{"compound": "Cd2Zn3S3Te2", "space_group": "R3m", "system": "(11-20) surface, 6.3 Å film", "method": "PBE", "γ_surf [J m⁻²]": 0.19}